DFT results

Formula	Symmetry	System	lab value	Method	Calculated Eg [eV]
tetragonal Bi2Sc4PSe	No. 123	-	-	GGA-PBEsol	0.00
monoclinic PdMnSeS3	No. 8	-	-	LDA	0.00
orthorhombic ordered Hg0.5Mg0.5Se	No. 59	-	-	LDA (VWN)	0.00
HOF	P212121	-	-	HSE06+D3	6.44
triclinic In3Y3Se2S4	No. 1	-	-	GW (G0W0@r²SCAN)	1.39
monoclinic AgZnBi intermetallic	No. 12	biaxially strained by +1.2% in the (010) plane	-	HISS	0.00
Cd4SSeTe2	P-4m2	-	-	GGA-PBEsol	0.42
C9H9NO2	P-1	-	-	HSE06+D3	4.08
cubic TiFeNiZn intermetallic	No. 216	-	-	WC	0.00
zinc-blende CdTe	-	-	band gap = 1.56 eV (bulk)	B3LYP	1.77
monoclinic C4H7BrINTe2	No. 9	under 6 GPa	-	DD-r²SCANH	2.50
orthorhombic Ba2ZnAl intermetallic	No. 44	biaxially strained by -2.25% in the (100) plane	-	HSE	0.00
rhombohedral B2PSb	No. 160	-	-	HSE	0.85
trigonal vanadium tin telluride (VSn4Te10)	No. 164	-3% [11-20] uniaxial strain	-	rVV10	0.00
monoclinic ZrHf2Se4Te2	No. 8	under 2 GPa	-	LDA	0.00
K2SnBr6	I4/m	on the lattice of K2GeBr6	-	HSE	2.78
monoclinic Sn2Ge5Se3Te4	No. 8	biaxially strained by +2% in the (100) plane	-	r²SCAN	0.21
orthorhombic Sr2GeO4	No. 70	-0.8% [100] uniaxial strain	-	HSE	5.22
rhombohedral bismuth telluride (Bi8Te3)	No. 166	under 8 GPa	-	LDA	0.00
Ag5Tl3	C2/m	-	-	HSE	0.00
OsIn2	Fddd	-	-	r²SCAN	0.22
tetragonal In2La2O4I3Br	No. 107	-	-	GW (G0W0@HSE06)	1.95
rhombohedral Ti3Co4Pt intermetallic	No. 166	-	-	AM05	0.00
rhombohedral SnBiPS6	No. 146	-	-	HSE	1.46